Computed values

H_i near the a-La2O3/a-SiO2 interface (4.0 Å into the amorphous La2O3 from interface 1, bonded to 1 O at charge +2, bonded to 2 La at charge -1) was studied in HSE06 (remark: one site in one model; shallow levels aren't counted; its depth differs with its charge), where its stable charge state at the a-La2O3 VBM equals 2 e and its stable charge state with the Fermi level at the conduction band minimum of a-La2O3 equals -1 e.